First-principles data

[r2SCAN] LiGd5Tl2N2 (P4/mmm): net moment = 0.0 μB per atom
[r2SCAN+rVV10] Cs3Sb (Pm-3m): net moment = 0.0 μB per atom
[r2SCAN] Fe6InGaSn2 (R3m): net moment = 1.4 μB per atom
[r2SCAN] BaCo(CO3)2 (R-3m, No. 166): net moment = 0.0 μB per atom